Simulation summary

compound; symmetry; system; functional; result
CoNi3GeSi3; Pm; -; LDA; "cell length a 5.176 Å; b-axis lattice constant 3.224 Å; c-axis lattice parameter 5.649 Å; D_calc 6.903 g/cm^3; ⟨dNN⟩ 2.255 Å; lattice parameter β (conventional cell) 90.21 deg"
MoO6W; -; ultrathin sheet; PBE; "cell length a 3.750 Å; b-axis lattice constant 3.785 Å; ⟨dNN⟩ 1.811 Å; thickness d from the bottommost to the topmost atom 6.481 Å"
TaVN2; P-6; -; PBE; "cell length a 5.085 Å; c-axis lattice parameter 5.642 Å; D_calc 10.25 g/cm^3; ⟨dNN⟩ 2.018 Å; shortest center-to-vertex distance in the V coordination polyhedron 1.931 Å; longest center-to-vertex distance in the V coordination polyhedron 2.091 Å"
MoSe3TeW; No. 156; under 3 GPa; PBE+D3(BJ); "cell length a 3.296 Å; c-axis lattice parameter 12.65 Å; D_calc 8.986 g/cm^3; ⟨dNN⟩ 2.554 Å; shortest center-to-vertex distance in the W coordination polyhedron 2.533 Å; longest center-to-vertex distance in the W coordination polyhedron 2.535 Å"